Simulation summary

Calculations on a Si dangling bond backed by two O and one Si near the SiO2/Si(001) interface (model 2) (0.9 Å into the amorphous SiO2 from interface 1, total charge 0, reaction: Si-H → H in one of that atom's back bonds) with HISS (remark: one path at one site in one model; the bonds that change differ from those named; a lower spin state wasn't relaxed; the same calculation in HSE06 missed its lab check) yield a forward barrier of 2.69 eV and a reverse barrier of 1.41 eV.
With DFT (r2SCAN), we obtain for a dangling bond on an N atom bonded to two Ga and one Al, near Si3N4/polar-Al0.25Ga0.75N interfaces (0.9 Å into the Al0.25Ga0.75N from interface 2, the N face, (000-1), of Al0.25Ga0.75N against Si3N4, total charge 0, reaction: N• + H2 → N-H + H) (remark: one path at one site in one model; the released atom ends up bonded, not free; not checked against measurements) a forward barrier of 0.25 eV, a reverse barrier of 0.83 eV and a reaction energy (final less initial state) of -0.58 eV.
Calculations on a Ge3≡Ge• dangling bond near the Al2O3/Ge(001) interface (0.7 Å into the Ge from interface 1, the upper (001) face of Ge against Al2O3, total charge 0, reaction: Ge• + H2O → Ge-OH + H) with DFT (r2SCAN) (remark: one path at one site in one model; the released atom ends up bonded, not free; the start is hardly a minimum; not checked against measurements) yield a forward barrier of 0.01 eV.
With HISS, we obtain for an O vacancy near the monoclinic-ZrO2(001)/amorphous-SiO2 interface (0.7 Å into the monoclinic ZrO2 from interface 1, total charge +1, reaction: H in the O vacancy → the vacancy + H on a nearby anion) (remark: one path at one site in one model; not checked against measurements) a forward barrier of 2.87 eV, a reverse barrier of 0.09 eV and a reaction energy (final less initial state) of 2.77 eV.
Calculations on near-interface trivalent silicon (two Si back bonds, one O back bond), HfSiO4 on Si(001) (0.6 Å into the Si from interface 2, the lower (001) face of Si against HfSiO4, total charge 0, reaction: Si• + HF → Si-F + H) with HISS (remark: one path at one site in one model; the released atom ends up bonded, not free; an end point may not be fully relaxed; more than one step, with one saddle converged; the path dips below its start; not checked against measurements) yield a forward barrier of 1.38 eV.
Calculations on V_O near the a-Al2O3/a-InGaZnO4 interface (0.2 Å into the amorphous InGaZnO4 from interface 1, total charge +1, reaction: H in the O vacancy → the vacancy + H on a nearby anion) with hybrid DFT (HSE06) (remark: one path at one site in one model; not checked against measurements) yield a forward barrier of 1.69 eV.
With r²SCAN+rVV10, we obtain for a near-interface C dangling bond (top-layer C_Si, three C–C back bonds) in model 4 of polar-face 4H-SiC/SiO2 (0.9 Å into the 4H-SiC from interface 1, the Si face, (0001), of 4H-SiC against SiO2, total charge 0, reaction: C-H + H2O → C-OH + H2) (remark: one path at one site in one model; not checked against measurements) a forward barrier of 4.64 eV.
Calculations on a Si dangling bond (backed by two Si and one Ge, a centre of the Pb family) near the interface of SiO2 on Si0.75Ge0.25(001) coherently strained to Si (0.9 Å into the Si0.75Ge0.25 from interface 1, total charge -1, reaction: Si-H → H in one of that atom's back bonds) with HISS (remark: one path at one site in one model; a carrier stays in the bands, so the reacting atoms have another charge; the same calculation in HSE06 missed its lab check) yield a forward barrier of 1.96 eV, a reverse barrier of 0.11 eV and a reaction energy (final less initial state) of 1.84 eV.
With HISS, we obtain for a silicon dangling bond back-bonded to one oxygen and two germanium atoms near the interface of HfO2/SiO2 on Si0.75Ge0.25(001) biaxially strained to match silicon (0.4 Å into the Si0.75Ge0.25 from interface 4, the lower (001) face of Si0.75Ge0.25 against SiO2, total charge +1, reaction: Si-H + H on an anion → bare Si + H2) (remark: one path at one site in one model; the reactants have a lower arrangement; the same calculation in HSE06 missed its lab check) a forward barrier of 1.04 eV and a reaction energy (final less initial state) of 0.35 eV.
With DFT (r2SCAN), we obtain for V_O near the a-Al2O3/a-In3GaZn2O8 interface (1.4 Å into the amorphous Al2O3 from interface 2, total charge +1, reaction: H in the O vacancy → the vacancy + H on a nearby anion) (remark: one path at one site in one model; not checked against measurements) a forward barrier of 2.01 eV.
With HISS, we obtain for a regular O atom near the interface of amorphous Al2O3 on ZnO(11-20) (0.5 Å into the amorphous Al2O3 from interface 1, total charge +1, reaction: O-H → H on another O, sought towards the channel's middle) (remark: one path at one site in one model; not checked against measurements) a forward barrier of 0.46 eV, a reverse barrier of 0.15 eV and a reaction energy (final less initial state) of 0.32 eV.
Calculations on an N vacancy near the interface of SiO2 on the polar faces of GaN (3.9 Å into the GaN from interface 1, the Ga face, (0001), of GaN against SiO2, total charge +2, reaction: H in the N vacancy → the vacancy + H on a nearby anion) with DFT (r2SCAN) (remark: one path at one site in one model; not checked against measurements) yield a forward barrier of 2.19 eV, a reverse barrier of 1.28 eV and a reaction energy (final less initial state) of 0.91 eV.
With r²SCAN+rVV10, we obtain for a regular Hf-O bond near the interface of HfO2 on Si(001) (1.7 Å into the amorphous HfO2 from interface 1, the upper (001) face of Si against HfO2, total charge 0, reaction: among the atoms of Hf-O + H2, a step that breaks Si-O and H-H and forms Si-H, O-Hf and O-H) (remark: one path at one site in one model; a more direct path may be much lower; an end point may not be fully relaxed; more than one step, with one saddle converged; the path dips below its start; not checked against measurements) a forward barrier of 2.31 eV.
With HISS, we obtain for V_O near the a-HfO2/a-InGaZnO4 interface (1.5 Å into the amorphous HfO2 from interface 2, total charge +2, reaction: among the atoms of H in the O vacancy + H on a nearby anion, a step that breaks Hf-O, Hf-O, Hf-O and O-H and forms Hf-O, Hf-O and O-H) (remark: one path at one site in one model; a more direct path may be much lower; not checked against measurements) a forward barrier of 1.62 eV and a reverse barrier of 1.63 eV.
With r²SCAN+rVV10, we obtain for an As dangling bond (backed by two Ga) near the interface of Al2O3 on As-terminated GaAs(001) (0.7 Å into the GaAs from interface 1, the upper As-terminated (001) face of GaAs against Al2O3, total charge 0, reaction: among the atoms of As• + H2O, a step that breaks O-H and forms As-H and Al-O) (remark: one path at one site in one model; a more direct path may be much lower; the reactants have a lower arrangement; not checked against measurements) a forward barrier of 0.37 eV.
With DFT (r2SCAN), we obtain for V_O near the a-HfO2/a-In3GaZn2O8 interface (2.0 Å into the amorphous In3GaZn2O8 from interface 2, total charge +1, reaction: H in the O vacancy → the vacancy + H on a nearby anion) (remark: one path at one site in one model; may include a change elsewhere in the stack; an end point may not be fully relaxed; not checked against measurements) a forward barrier of 1.36 eV, a reverse barrier of 1.20 eV and a reaction energy (final less initial state) of 0.16 eV.
With r²SCAN+rVV10, we obtain for missing O atom near the interface of an Al2O3 film on GaN(0001) (2.7 Å into the amorphous Al2O3 from interface 1, the Ga face, (0001), of GaN against Al2O3, total charge 0, reaction: the O vacancy + H2 → 2 H on its cations) (remark: one path at one site in one model; the reactants have a lower arrangement; not checked against measurements) a forward barrier of 0.09 eV and a reaction energy (final less initial state) of -1.67 eV.
Calculations on a Ge dangling bond backed by two O and one Ge near the GeO2/Ge(001) interface (model 2) (1.1 Å into the amorphous GeO2 from interface 1, total charge 0, reaction: Ge• + HF → Ge-F + H) with hybrid DFT (HSE06) (remark: one path at one site in one model; a route with other bond changes is lower; an end point may not be fully relaxed; more than one step, with one saddle converged; the path dips below its start; not checked against measurements) yield a forward barrier of 1.84 eV.
Calculations on near-interface regular oxygen atom, a-Al2O3 on a-InGaZn4O7 (0.7 Å into the amorphous Al2O3 from interface 1, total charge +1, reaction: O-H → H on another O, sought towards the channel's middle) with hybrid DFT (HSE06) (remark: one path at one site in one model; not checked against measurements) yield a forward barrier of 0.04 eV, a reverse barrier of 0.35 eV and a reaction energy (final less initial state) of -0.31 eV.
Calculations on non-defect Zn-O bond near the interface of a-InGaZnO4 covered by a-SiO2 (0.6 Å into the amorphous SiO2 from interface 1, total charge 0, reaction: Zn-O + H2 → Zn-H + H-O) with RPBE (remark: one path at one site in one model; not checked against measurements) yield a forward barrier of 2.63 eV, a reverse barrier of 0.22 eV and a reaction energy (final less initial state) of 2.41 eV.
Calculations on missing N atom near the interface of an Al2O3 film on Al0.25Ga0.75N(0001) (1.5 Å into the Al0.25Ga0.75N from interface 1, the Ga face, (0001), of Al0.25Ga0.75N against Al2O3, total charge +2, reaction: H in the N vacancy → the vacancy + H on a nearby anion) with HISS (remark: one path at one site in one model; not checked against measurements) yield a forward barrier of 1.98 eV.
With HISS, we obtain for an undercoordinated In with one dangling bond, two bonds to P and one to O near the interface of Al2O3-capped, In-terminated InP(001) (0.4 Å into the InP from interface 2, the lower cation-terminated (001) face of InP against Al2O3, total charge 0, reaction: In-H → bare In + H in a nearby bond) (remark: one path at one site in one model; the bonds that change differ from those named; not checked against measurements) a forward barrier of 1.32 eV.
With r²SCAN+rVV10, we obtain for missing O atom near the interface of a Si4O5N2 film on Si(001) (4.7 Å into the amorphous Si4O5N2 from interface 1, total charge 0, reaction: among the atoms of Si-Si + H2, a step that breaks H-H and forms Si-H and Si-H) (remark: one path at one site in one model; a more direct path may be much lower; may include a change elsewhere in the stack; not checked against measurements) a forward barrier of 1.18 eV and a reverse barrier of 3.76 eV.
Calculations on an O vacancy near the interface of SiO2 on the polar faces of Al0.25Ga0.75N (1.0 Å into the amorphous SiO2 from interface 1, the metal face, (0001), of Al0.25Ga0.75N against SiO2, total charge 0, reaction: the O vacancy + H2 → 2 H on its cations) with DFT (r2SCAN) (remark: one path at one site in one model; the reactants have a lower arrangement; not checked against measurements) yield a forward barrier of 0.41 eV and a reaction energy (final less initial state) of -0.92 eV.
With HISS, we obtain for near-interface regular oxygen atom, a-Al2O3 on a-InGa3Zn2O8 (1.1 Å into the amorphous InGa3Zn2O8 from interface 1, total charge +1, reaction: O-H → H on another O, sought towards the channel's middle) (remark: one path at one site in one model; not checked against measurements) a forward barrier of 0.12 eV, a reverse barrier of 0.06 eV and a reaction energy (final less initial state) of 0.06 eV.
With RPBE, we obtain for an N dangling bond (backed by two Si and one Ga) near the interface of Si3N4 on the polar faces of GaN (1.1 Å into the amorphous Si3N4 from interface 1, the Ga face, (0001), of GaN against Si3N4, total charge 0, reaction: N-H → bare N + H on a nearby anion) (remark: one path at one site in one model; not checked against measurements) a forward barrier of 2.14 eV, a reverse barrier of 2.01 eV and a reaction energy (final less initial state) of 0.13 eV.
Calculations on a twofold-coordinated N with a dangling bond (bonded to two Si) near the Si3N4/Si(001) interface (1.6 Å into the amorphous Si3N4 from interface 1, total charge +1, reaction: N-H + H in a bond of the channel → bare N + H2) with DFT (r2SCAN) (remark: one path at one site in one model; not checked against measurements) yield a forward barrier of 2.54 eV, a reverse barrier of 1.21 eV and a reaction energy (final less initial state) of 1.33 eV.
Calculations on V_O near the a-HfO2/a-Al2O3 interface (0.9 Å into the amorphous Al2O3 from interface 1, total charge +1, reaction: H in the O vacancy → the vacancy + H on a nearby anion) with HISS (remark: one path at one site in one model; not checked against measurements) yield a forward barrier of 3.35 eV.
With r²SCAN+rVV10, we obtain for a Ga dangling bond (back-bonds to two As and one O) near Al2O3 on In0.5Ga0.5As(001) with a cation-terminated surface (0.5 Å into the In0.5Ga0.5As from interface 2, the lower cation-terminated (001) face of In0.5Ga0.5As against Al2O3, total charge 0, reaction: Ga-H + H2O → Ga-OH + H2) (remark: one path at one site in one model; an end point may not be fully relaxed; more than one step, with one saddle converged; not checked against measurements) a forward barrier of 0.79 eV.
With DFT (r2SCAN), we obtain for a regular O atom near the interface of amorphous Al2O3 on β-Ga2O3(-201) (1.9 Å into the amorphous Al2O3 from interface 2, total charge +1, reaction: O-H → H on another O, sought towards the channel's middle) (remark: one path at one site in one model; not checked against measurements) a forward barrier of 0.13 eV, a reverse barrier of 0.08 eV and a reaction energy (final less initial state) of 0.05 eV.